cubic yttrium oxide, nearest-neighbor O_i–Hf_Y pair, charge +1, on the Y site with 6 O at 2.25 to 2.33 Å, atom: Hf with 7 O at 2.10 to 2.19 Å, part of the defect by PBEsol ΔSCF on r²SCAN geometries (remark: such values missed their lab check, which had only other elements; the frozen core may make Hf's shifts 10 to 20% too large) → Hf 4f XPS chemical shift vs. Hf on the Y site (q = +1) -0.12 eV
dissociation of adsorbed SiH3Cl into SiH3* and Cl* on the Co/Si-terminated (100) surface of CoSi at a Cp precoverage of 1.9 nm⁻², 1.56 nm² cell by harmonic transition-state theory on optB88-vdW//rev-vdW-DF2 (remark: the same calculation in rev-vdW-DF2 missed its lab check on clean surfaces' barriers; the barrier may be too high, as the path starts above the reactants' lowest state) → 300 °C reverse rate constant per site at unit coverages, log10(k/s⁻¹) 7.2, log10 γ (reaction probability per gas-phase collision with the surface, no blocking by the layer, 300 °C) 0.0
formation of surface-bound EtCp and one O adatom from the adsorbed ring species cyclo[C(CH2CH3)CH(O)CHCHCH] on Rh(100) by optB88-vdW//rev-vdW-DF2 (remark: the same calculation in rev-vdW-DF2 missed its lab check) → reaction barrier measured from the adsorbed reactant 0.69 eV
OH/NH-terminated β-Si3N4(0001) (6.0 OH/nm², 6.0 NH/nm²), etch step (*N)2(*NH)SiF + HF(g) → (*N)2SiF2···*NH2 (HF adding across the Si-N back bond (to *NH)), 1.50 nm² cell by r²SCAN+rVV10 (remark: this method missed its lab check on barriers; the surface is metastable, as it has a lower form) → activation barrier relative to the adsorbed reactants 1.27 eV
encounter complex for gas-phase conversion of TaH3Br2 and AlH3 into TaH4Br and AlH2Br by ligand exchange, singlet by ωB97M-V//ωB97X-D3(BJ) (remark: not checked against measurements) → H(298 K) − ΣH(free reactants, 298 K) -148.9 kJ mol⁻¹
amorphous In-Ga-Zn oxide (In:Ga:Zn = 1:3:6), Zn atom (bonded to 4 O; 3.93 Å from the defect) at interstitial H (charge -1; as H on metal; nearest metals Zn at 1.6 Å, Zn at 1.7 Å, Zn at 2.8 Å, Zn at 2.8 Å and Ga at 2.9 Å) by HSE06 on r²SCAN geometries (remark: such values missed their lab check; a learned potential made the glass; usually not the lowest form at this charge; includes a lasting rearrangement of the glass) → ⁶⁷Zn C_Q 23.7 MHz
β-gallium oxide (space group C2/m), point defect Se_O, on the O site with 3 Ga neighbours at a mean 1.91 Å, net spin 0 μB at charge +4 and 1 μB at charge +3, in a metastable form at charge +4 by HISS (remark: it has rearranged away from the named sites; a lower electronic state was found; one charge is never the lowest (negative U); the carrier changes its orbital on the way; the host also self-traps holes; such barriers missed their lab check, and real ones can be far lower) → classical h⁺ capture barrier (CCD curve crossing, q_initial = +3) 0.07 eV, Marcus barrier height for hole trapping at the defect with charge +3 0.01 eV
ordered Hf0.5Zr0.5O2 (space group Pc), nearest-neighbor Sr_Hf–Si_Hf pair, polar orthorhombic phase, Hf and Zr in alternate (001) planes, charge -1, spin 1/2, about C1 symmetry by DD-PBE0 on HSE06 geometries (remark: this charge is never the stable one) → total hafnium spin population -0.01 electrons, total oxygen spin population 1.01 electrons, total silicon spin population 0.00 electrons, total strontium spin population 0.01 electrons, total zirconium spin population -0.01 electrons